Simulation summary

Within GGA-PBEsol, intermetallic MnFe2Ni9 (P4/mmm) (-1% (001) biaxial strain) is found to have a volume per atom of 11 Å³ per atom. ordered LiGa0.5In0.5I3 (Fm-3m) was studied in GGA-PBE, where its E_f equals -0.6 eV atom⁻¹.